| Formula | Symmetry | Case | Theory | Remark | Result |
|---|---|---|---|---|---|
| α-cristobalite SiO2(101) surface with 4.9 single silanol groups per nm² | - | band of the torsion of OH bonded to Hf (one mode per cell) at the reacting site after the step Hf-O-H* + Hf(NMe2)4 → Hf-O-Hf(NMe2)3* + HNMe2 (earlier: HfCl4 binds at O-H and loses Cl as HCl, then H2O replaces the grafted group's Cl with OH, releasing HCl (three times)), computational cell 1.6 nm² in area | r2SCAN+rVV10 | such values missed their lab check in r2SCAN+rVV10; the product may have lower forms; less sure, as it couples to atoms that were held | vibrational frequency in the harmonic approximation 317 1/cm; harmonic wavenumber after deuteration (H → D) 269 1/cm |
| amorphous InGaZnO4 with 6.9 OH per nm² | - | band of the rock of CH3 bonded to Al (the lower in wavenumber of 2 such; 2 modes per cell) at the reacting site before the step O-H* + O-AlMe2* → (O)2AlMe* + CH4 (earlier: AlMe3 monomer binds at O-H and loses Me as CH4), 1.2 nm² cell | r2SCAN+rVV10 | such values missed their lab check in r2SCAN+rVV10; one small patch, and a learned potential made the glass; noisy force constants | ω_harm (intensity-weighted mean) 600 1/cm |
| 4H-carborundum | - | B-Sc pair (B_Si–Sc_Si), 4H polytype, charge 0, C1 symmetry, local vibrational mode: the 3rd highest of 3, mostly of atoms other than the defect's B, in a phonon gap | DFT (r2SCAN) | its lab check passed, but had no case like this | vibrational frequency in the harmonic approximation 670 1/cm; harmonic local-mode frequency with boron-10 substituted for the defect's boron-11 atom 671 1/cm; harmonic LVM frequency ω with ¹³C instead of ¹²C at one C neighbor 1.84 Å from the defect B atom 659 1/cm |
| hydroxylated (-111) surface of monoclinic HfO2 with 2.3 terminal OH/nm² and 2.3 bridging OH/nm² | - | band of the Hf-O stretch of O bonded to three Hf and Si (one mode per cell) at the reacting site after the step O-H* + SiCl4 → O-SiCl3* + HCl, computational cell 1.3 nm² in area | DFT (PBEsol) | such values missed their lab check in r2SCAN+rVV10; the product may have lower forms; less sure, as it couples to atoms that were held | vibrational frequency in the harmonic approximation 448 1/cm |
| diamond cubic Si | Fd-3m | S on Si's site next to interstitial N, charge 0, Cs symmetry, local vibrational mode: the highest of 3 | RPBE at r2SCAN's lattice | may depend on the cell's size and k-points | vibrational frequency in the harmonic approximation 1010 1/cm |
| bare Mo(110) | - | band of the C-O stretch of O bonded to C and two Mo (the higher in wavenumber of 2 such; one mode per cell) at the reacting site after the step W(CO)6 → W(CO)5* + CO*, 1.1 nm² cell | rev-vdW-DF2 | such values missed their lab check in r2SCAN+rVV10; the product may have lower forms | vibrational frequency in the harmonic approximation 1344 1/cm |
| bare (0001)-oriented Ru | - | loss peak (mostly the antisymmetric deformation of CH3 bonded to C) in the infrared difference spectrum (after less before, reacting groups only, field normal to the surface, 20 cm-1 line width) of the step Et* → CH2=CH2* + H* (earlier: Et is adsorbed alone), computational cell 1.0 nm² in area | r2SCAN+rVV10 | such values missed their lab check in r2SCAN+rVV10; the product may have lower forms | vibrational frequency in the harmonic approximation 1463 1/cm |
| β-Si3N4(10-10) (NH2: 4.5 nm⁻², NH: 4.5 nm⁻²) | - | band of the bend of NH bonded to two Si (2 modes per cell) at the reacting site before the step N-H* + Hf(NMe2)4 → N-Hf(NMe2)3* + HNMe2, computational cell 1.3 nm² in area | DFT (PBEsol) | such values missed their lab check in r2SCAN+rVV10 | ω_harm (intensity-weighted mean) 1134 1/cm |
| cubic cadmium(II) telluride | - | Ag-Na pair (Ag_Cd–Na_Cd), charge 0, Cs symmetry, further mode above the host's phonon bands: the highest of 2, largest on a Cd with 3 Te as neighbours | DFT (r2SCAN) | - | vibrational frequency in the harmonic approximation 172 1/cm |